Computed values

formula & symmetry & case & method & result \\
\hline
B2NP & R3m & - & r2SCAN & ΔE$_{f}$ -0.3 eV atom⁻¹ \\
Au$_{2}$Na & Fd$\bar{3}$m & -1.5% uniaxial deformation along [110] & PET-OMAD-S (machine-learned potential) & strain energy 1.229 meV/atom; tension-positive uniaxial stress -1.415 GPa \\